DFT results

formula, case, method, remark, classical hole capture barrier at charge +1 from the configuration coordinate diagram [eV], Marcus activation energy for hole capture by the defect in charge state +1 [eV]
silicon, "vacancy, net spin 0 μB at charge +2 and 1 μB at charge +1", r²SCAN, "one charge would lose its carrier to a band; may be wrong, to judge by measurements; such barriers missed their lab check, and real ones can be far lower", 0.18, 0.13